Computed values

ωB97X-D3(BJ) gives gaseous Sc(OH)3⁺ (doublet, cation of: trihydroxoscandium) a shortest Sc-O distance (center to ligand) of 1.800 Å, a longest Sc-O distance (center to ligand) of 1.942 Å, a smallest O-Sc-O angle of 71 degrees and a largest O-Sc-O angle of 125 degrees.